{"formula": "In-Ga-Zn oxide (amorphous, 1:2:1 metal atomic ratio)", "case": "O atom (bonded to 1 In and 2 Ga at 1.85 to 2.10 Å) (the higher in coupling of 2 such), defect-free, quenched sample 2", "xc": "DFT-r2SCAN", "remark": "such values missed their lab check; a learned potential made the glass", "quadrupole coupling C_Q of ¹⁷O [MHz]": 5.20, "field-gradient asymmetry η": 0.16}
{"formula": "SiH2F2* → SiH2F* + F* on Ir(211)", "xc": "harmonic transition-state theory on optB88-vdW//rev-vdW-DF2", "remark": "the same calculation in rev-vdW-DF2 missed its lab check on barriers; a pose with a barely broken bond is lower; it probably has a faster way to split", "log10 of the backward rate constant in s⁻¹ (300 °C, per site at unit coverages)": 6.2}
{"formula": "β-Si3N4(0001) with 6.0 NH2 and 6.0 NH per nm²", "case": "etch step (*N)2(*NH)SnF + H2O(g) → (*N)2SnF(OH)···*NH2 (H2O adding across the Sn-N back bond (to *NH); Sn in place of the reacting Si atom), 1.50 nm² cell", "xc": "rev-vdW-DF2//r2SCAN+rVV10", "remark": "r2SCAN+rVV10 missed its lab check on barriers", "activation barrier (from the adsorbed state) [eV]": 0.57, "transition-state energy (relative to the separated reactants) [eV]": 0.14, "reverse barrier [eV]": 0.92, "overall barrier (largest rise from any state to a later one) [eV]": 0.57}
{"formula": "amorphous HfO2 film on amorphous In3GaZn2O8", "case": "Hf atom (bonded to 5 O at 1.90 to 2.10 Å; 4.5 Å from the defect's centre; 1.6 Å into the amorphous HfO2 from the interface) at an O vacancy with added H (charge +3; 0.3 Å into the amorphous HfO2 from the interface) in a stack", "xc": "HSE06 ΔSCF", "remark": "atoms' shifts narrowly missed their lab check; one small model of the interface; includes a wider rearrangement of the stack; atoms move off their sites; the passivant doesn't stay bonded at the defect; the frozen core made Hf's shifts 21% too large in test molecules", "core-level Hf 4f binding-energy shift (relative to the mean line inside the amorphous HfO2 without the defect) [eV]": 0.51}
{"formula": "Au", "sg": "Fm-3m, no. 225", "case": "free-standing (111) slab, 0.95 nm thick,, 4 atomic layers, 300 K, current along [1-21]", "xc": "PBEsol + non-self-consistent spin-orbit coupling on rescaled r2SCAN geometries", "remark": "not checked against measurements", "ballistic conductance per width (Fermi level shifted by -0.2 eV) [G₀/nm]": 10.5, "ballistic conductance per width (Fermi level shifted by -0.1 eV) [G₀/nm]": 10.6, "ballistic conductance per width (Fermi level shifted by +0.1 eV) [G₀/nm]": 10.9, "ballistic conductance per width (Fermi level shifted by +0.2 eV) [G₀/nm]": 11.1}
{"formula": "gas-phase EI fragmentation of (CF3CO)2O giving [CF3C(O)OCO]⁺ (a loose complex of fragments) + CF3 + 2e⁻", "case": "parent molecule: trifluoroacetic anhydride", "xc": "PBE0-D3(BJ)//ωB97X-D3(BJ)", "thermochemical threshold energy at 0 K [eV]": 11.16}
{"formula": "c-Si", "case": "complex of a hydrogen interstitial and a substitutional platinum atom (H(i)–Pt(Si)), charge -1, C1 but nearly Cs symmetry", "xc": "HSE06 at r2SCAN's lattice", "remark": "the ground state's spin is unsure", "bond length H-Pt (at the defect, 64-site cell, one k-point) [Å]": 1.611}
{"formula": "zirconium substituting for tungsten next to one hydrogen adatom in free-standing monolayer 2H-WS2", "xc": "r2SCAN+rVV10 + spin-orbit coupling", "remark": "the same atoms are lower as another defect; such values missed their lab check", "transition level above valence band (0/-1) [eV]": 0.53, "transition level below conduction band (0/-1) [eV]": 1.18, "transition level relative to the vacuum level (0/-1) [eV]": -5.19}